PBEsol+DMFT run on B2 GaCo finished: largest lasting moment of a d shell in the paramagnet = 0.211 μB, largest instantaneous moment of a d shell = 1.370 μB, mass enhancement of the quasiparticles = 1.484
PBEsol+DMFT run on cubic PdFe4Ti (space group F-43m) finished: largest lasting moment of a d shell in the paramagnet = 1.521 μB, largest instantaneous moment of a d shell = 2.251 μB, mass enhancement of the quasiparticles = 3.463
PBEsol+DMFT run on tetragonal CuAgAsO4 (space group I-4), +4.5% [100]/[001] shear strain finished: largest lasting moment of a d shell in the paramagnet = 0.888 μB, largest instantaneous moment of a d shell = 0.961 μB
PBEsol+DMFT run on monoclinic CoMn2CrTa2 (space group C2/m) finished: largest lasting moment of a d shell in the paramagnet = 0.353 μB, largest instantaneous moment of a d shell = 1.999 μB, mass enhancement of the quasiparticles = 1.327
PBEsol+DMFT run on tetragonal Co2HfB2 (space group I4/mmm) finished: largest lasting moment of a d shell in the paramagnet = 0.054 μB, largest instantaneous moment of a d shell = 1.423 μB, mass enhancement of the quasiparticles = 1.179
PBEsol+DMFT run on rutile-type RuO2 finished: largest lasting moment of a d shell in the paramagnet = 0.678 μB, largest instantaneous moment of a d shell = 1.668 μB, mass enhancement of the quasiparticles = 1.717
PBEsol+DMFT run on cubic AlCoIrTi (space group F-43m) finished: largest lasting moment of a d shell in the paramagnet = 0.702 μB, largest instantaneous moment of a d shell = 1.543 μB, mass enhancement of the quasiparticles = 2.192
PBEsol+DMFT run on Mo6PtGa (space group Pm-3) finished: largest lasting moment of a d shell in the paramagnet = 0.000 μB, largest instantaneous moment of a d shell = 1.768 μB, mass enhancement of the quasiparticles = 1.100